Simulation summary

- bixbyite indium(III) oxide in Ia-3, N–Sn complex (N<sub>O</sub>–Sn<sub>In</sub>), charge +1, spin 1/2, on the In site with 6 O at a mean 2.18 Å, about C1 symmetry, nucleus: Sn with 5 O at 2.07 to 2.11 Å and 1 N at 2.12 Å, part of the defect, 2.12 Å from the atom with the most spin: HSE06 (remark: the isotropic part lacks core polarization) principal ¹¹⁹Sn hyperfine value (smallest in size) 339 MHz, principal ¹¹⁹Sn hyperfine value (middle in size) 341 MHz, principal ¹¹⁹Sn hyperfine value (largest in size) 364 MHz
- cassiterite (tin dioxide), N–N complex (N<sub>O</sub>–N<sub>O</sub>), charge -1, spin 1/2, about Cs symmetry, nucleus: Sn with 6 O at 2.04 to 2.07 Å, 4.7 Å from the atom with the most spin: HSE06 (remark: the isotropic part lacks core polarization) principal ¹¹⁹Sn hyperfine value (smallest in size) 22.0 MHz, principal ¹¹⁹Sn hyperfine value (middle in size) 22.1 MHz, principal ¹¹⁹Sn hyperfine value (largest in size) 23.9 MHz